{"formula": "clean AlAs(001)-c(4×4)β surface", "case": "neutral Zn atom on Al's site, in-plane supercell area 1.28 nm²", "xc": "RPBE//r2SCAN+rVV10", "remark": "r2SCAN+rVV10 missed its lab check; a carrier lies partly on the slab's underside; may include the trapping of the dopant's carrier", "ΔE_seg, 9th → 3rd atomic layer (< 0 if favourable) [eV]": -0.37, "E_seg (atomic layer 9 → 5, negative = favorable) [eV]": -0.07, "ΔE(9→7) for segregation between atomic layers (negative if favourable) [eV]": 0.02}
{"formula": "clean GaAs(001)-c(4×4)β surface", "case": "neutral B atom on Ga's site, in-plane supercell area 1.28 nm²", "xc": "r2SCAN+rVV10", "remark": "this method missed its lab check", "ΔE_seg, 9th → 3rd atomic layer (< 0 if favourable) [eV]": -0.77, "E_seg (atomic layer 9 → 5, negative = favorable) [eV]": -0.07, "ΔE(9→7) for segregation between atomic layers (negative if favourable) [eV]": -0.07}